DFT results

When AlPt2In (space group Pmm2) is calculated with HSE06, the calculated bandgap is 0.0 eV.
We ran BEEF-vdW on orthorhombic YWO<sub>4</sub> (space group Cmmm, no. 65) (-2% (001) biaxial strain) and found that its calculated bandgap is 0.0 eV.
When Mg3Hf2Zr4In3 (space group P-1) is calculated with r2SCAN, the V/N is 22 Å^3/atom.
When Pb3CdSn2Te6 (space group Amm2) is calculated with PBEsol, the E<sub>f</sub> is -0.3 eV per atom.